We ran r²SCAN on ordered Mg0.75Zn0.25O (P4/mmm, no. 123) (evaluated at temperature T = 600 K) and found that its cubic forces at classical thermal displacements percent of harmonic is 19, its four phonon percent of heat carrying phonons scattering is 15 and its tunnelling percent of conductivity is 8.
When CuMg2(AsO4)2 (P-1, no. 2) (evaluated at temperature T = 300 K) is calculated with r²SCAN, the cubic forces at classical thermal displacements percent of harmonic is 16, the four phonon percent of heat carrying phonons scattering is 6 and the tunnelling percent of conductivity is 3.